Calculated properties

Ni11PdFe2Mn2 (Amm2) (+2% equibiaxial strain in (100), other strain components zero) was studied in GGA-PBEsol, where its ⟨d_NN⟩ equals 2.482 angstrom, its shortest Fe–neighbor distance in the first coordination shell equals 2.470 angstrom and its maximum distance from Fe to its first-shell neighbors equals 2.598 angstrom.
Within GGA-PBEsol, Ni2Fe3 (C2/m) (-2.25% [001] uniaxial strain, lateral dimensions fixed) is found to have a ⟨d_NN⟩ of 2.366 angstrom, a shortest Ni–neighbor distance in the first coordination shell of 2.366 angstrom and a maximum distance from Ni to its first-shell neighbors of 2.789 angstrom.
Pt4C (Pm-3m) (at the lattice parameters of Ir4C) was studied in GGA-PBE, where its ⟨d_NN⟩ equals 2.202 angstrom and its mean distance between the Pt site and its first-shell neighbors equals 2.595 angstrom.
Within GGA-PBEsol, Ge3SiO8 (R-3) (+2.4% equibiaxial strain in (0001), other strain components zero) is found to have a ⟨d_NN⟩ of 1.885 angstrom, a shortest Ge–neighbor distance in the first coordination shell of 1.932 angstrom and a maximum distance from Ge to its first-shell neighbors of 1.993 angstrom.
Within PBE+D3(BJ), VMoS4 (P-6m2) (+2% [1-100] uniaxial strain, lateral dimensions fixed) is found to have a ⟨d_NN⟩ of 2.373 angstrom, a shortest V–neighbor distance in the first coordination shell of 2.347 angstrom and a maximum distance from V to its first-shell neighbors of 2.360 angstrom.
Within PBE+D3(BJ), VTaO5 (P21/m) (+1.2% shear deformation between [100] and [010]) (remark: doubtful: the cell may not be fully relaxed) is found to have a ⟨d_NN⟩ of 1.793 angstrom and a maximum distance from O to its first-shell neighbors of 2.112 angstrom.
In2Ga5As2Sb5 (Cm) (+1% biaxial strain in the (100) plane, other dimensions held) was studied in GGA-PBEsol, where its ⟨d_NN⟩ equals 2.598 angstrom, its shortest Ga–neighbor distance in the first coordination shell equals 2.490 angstrom and its maximum distance from Ga to its first-shell neighbors equals 2.690 angstrom.
ZrHfLaRbO6 (Cm) (+3% shear deformation between [010] and [001]) was studied in GGA-PBE, where its ⟨d_NN⟩ equals 2.199 angstrom, its shortest Hf–neighbor distance in the first coordination shell equals 2.060 angstrom and its maximum distance from Hf to its first-shell neighbors equals 2.135 angstrom.
Within GGA-PBE, NbTaC (P3m1) (+3% [0001] uniaxial strain, lateral dimensions fixed) is found to have a ⟨d_NN⟩ of 2.209 angstrom, a shortest Ta–neighbor distance in the first coordination shell of 2.205 angstrom and a maximum distance from Ta to its first-shell neighbors of 2.212 angstrom.
Sn6Ni2Co (I4/mmm) (-2.4% equibiaxial strain in (001), other strain components zero) was studied in GGA-PBEsol, where its ⟨d_NN⟩ equals 2.618 angstrom, its shortest Sn–neighbor distance in the first coordination shell equals 2.614 angstrom and its maximum distance from Sn to its first-shell neighbors equals 3.106 angstrom.
Within GGA-PBE, Ru2TiSr3O9 (Cmmm) (+2.25% [100] uniaxial strain, lateral dimensions fixed) is found to have a ⟨d_NN⟩ of 2.142 angstrom, a shortest Ru–neighbor distance in the first coordination shell of 1.982 angstrom and a maximum distance from Ru to its first-shell neighbors of 2.011 angstrom.
Within r²SCAN, PbTa4C4Sn (P3m1) (on the lattice of GeTa4C4Sn) is found to have a ⟨d_NN⟩ of 2.143 angstrom and a mean distance d_avg of the 4 nearest atoms from the Pb site of 2.929 angstrom.
Within GGA-PBEsol, TlAlPAs (P3m1) (on the lattice of InAlPAs) is found to have a ⟨d_NN⟩ of 2.463 angstrom and a mean distance d_avg of the 4 nearest atoms from the Tl site of 2.581 angstrom.
TiO2 (P42/mnm) (at the lattice parameters of SnO2) was studied in r²SCAN, where its ⟨d_NN⟩ equals 2.051 angstrom and its mean distance d_avg of the 6 nearest atoms from the Ti site equals 2.062 angstrom.
Within LDA, GaAl2As3 (I-4m2) (+3% equibiaxial strain in (110), other strain components zero) is found to have a ⟨d_NN⟩ of 2.488 angstrom, a shortest Al–neighbor distance in the first coordination shell of 2.486 angstrom and a maximum distance from Al to its first-shell neighbors of 2.490 angstrom.
YLuAl2O6 (P-3m1) (-3.6% biaxial strain in the (0001) plane, other dimensions held) was studied in GGA-PBEsol, where its ⟨d_NN⟩ equals 1.889 angstrom, its shortest Lu–neighbor distance in the first coordination shell equals 2.143 angstrom and its maximum distance from Lu to its first-shell neighbors equals 2.143 angstrom.
An atomically thin sheet of ZrS2 (isotropic in-plane strain of +1.5%) was studied in GGA-PBEsol, where its ⟨d_NN⟩ equals 2.585 angstrom, its vertical distance between the top and bottom atoms equals 3.109 angstrom, its shortest Zr–neighbor distance in the first coordination shell equals 2.585 angstrom and its maximum distance from Zr to its first-shell neighbors equals 2.585 angstrom.
WMoO6 (P4/mmm) (+1.5% equibiaxial strain in (001), other strain components zero) was studied in GGA-PBE, where its ⟨d_NN⟩ equals 1.926 angstrom, its shortest O–neighbor distance in the first coordination shell equals 1.913 angstrom and its maximum distance from O to its first-shell neighbors equals 1.945 angstrom.
AlIn3N4 (C2/m) (+2% [010] uniaxial strain, lateral dimensions fixed) was studied in GGA-PBE, where its ⟨d_NN⟩ equals 2.208 angstrom, its shortest In–neighbor distance in the first coordination shell equals 2.272 angstrom and its maximum distance from In to its first-shell neighbors equals 2.466 angstrom.
An atomically thin sheet of ZnCl2 was studied in r²SCAN, where its ⟨d_NN⟩ equals 2.463 angstrom, its vertical distance between the top and bottom atoms equals 2.729 angstrom, its lattice parameter along the a axis equals 3.551 angstrom and its mean distance d_avg of the 6 nearest atoms from the Zn site equals 2.463 angstrom.
Within GGA-PBEsol, Co2ScKO6 (P4/mmm) (at the lattice parameters of KYCo2O6) is found to have a ⟨d_NN⟩ of 1.997 angstrom and a mean distance d_avg of the 12 nearest atoms from the Sc site of 2.506 angstrom.
Within r²SCAN, CoNiMo2 (P3m1) (at the lattice parameters of Mo2RuCo) is found to have a ⟨d_NN⟩ of 2.596 angstrom and a mean distance d_avg of the 12 nearest atoms from the Ni site of 2.662 angstrom.
TiHf2N3 (I4/mmm) (+1.5% shear deformation between [110] and [001]) was studied in GGA-PBE, where its ⟨d_NN⟩ equals 2.186 angstrom, its shortest Hf–neighbor distance in the first coordination shell equals 2.142 angstrom and its maximum distance from Hf to its first-shell neighbors equals 2.327 angstrom.
Within GGA-PBEsol, SnFeCa2O6 (P4/mmm) (at the lattice parameters of Sr2FeSnO6) is found to have a ⟨d_NN⟩ of 2.060 angstrom and a mean distance d_avg of the 12 nearest atoms from the Ca site of 2.793 angstrom.
Sn2Na (I4/mmm) (at the lattice parameters of NaIn2) was studied in GGA-PBEsol, where its ⟨d_NN⟩ equals 3.236 angstrom and its mean distance d_avg of the 12 nearest atoms from the Sn site equals 3.289 angstrom.
TlCu2Se2 (I4/mmm) (+2.4% equibiaxial strain in (100), other strain components zero) was studied in GGA-PBEsol, where its ⟨d_NN⟩ equals 2.639 angstrom, its shortest Tl–neighbor distance in the first coordination shell equals 3.417 angstrom and its maximum distance from Tl to its first-shell neighbors equals 3.417 angstrom.
Hf2CaBaO6 (P4/mmm) (at the lattice parameters of BaSrHf2O6) was studied in r²SCAN, where its ⟨d_NN⟩ equals 2.243 angstrom and its mean distance d_avg of the 12 nearest atoms from the Ca site equals 2.916 angstrom.
Sc5AlN6 (C2/m) (+1.6% biaxial strain in the (001) plane, other dimensions held) was studied in GGA-PBE, where its ⟨d_NN⟩ equals 2.214 angstrom, its shortest Sc–neighbor distance in the first coordination shell equals 2.219 angstrom and its maximum distance from Sc to its first-shell neighbors equals 2.302 angstrom.
Zn4GeSiO8 (I-4) (+1.5% [001] uniaxial strain, lateral dimensions fixed) was studied in GGA-PBEsol, where its ⟨d_NN⟩ equals 1.781 angstrom, its shortest O–neighbor distance in the first coordination shell equals 1.655 angstrom and its maximum distance from O to its first-shell neighbors equals 1.964 angstrom.
Within r²SCAN, GaAl2ScO6 (R3) (+2.25% shear deformation between [1-100] and [0001]) is found to have a ⟨d_NN⟩ of 1.895 angstrom, a shortest Al–neighbor distance in the first coordination shell of 1.854 angstrom and a maximum distance from Al to its first-shell neighbors of 1.999 angstrom.
Within GGA-PBE, GaCuPCl (I212121) (-1.5% equibiaxial strain in (001), other strain components zero) is found to have a ⟨d_NN⟩ of 2.318 angstrom, a shortest P–neighbor distance in the first coordination shell of 2.213 angstrom and a maximum distance from P to its first-shell neighbors of 2.291 angstrom.
Within GGA-PBEsol, V2TiHfSi4 (Pm) (+4.5% shear deformation between [100] and [010]) is found to have a ⟨d_NN⟩ of 2.431 angstrom, a shortest Ti–neighbor distance in the first coordination shell of 2.548 angstrom and a maximum distance from Ti to its first-shell neighbors of 2.801 angstrom.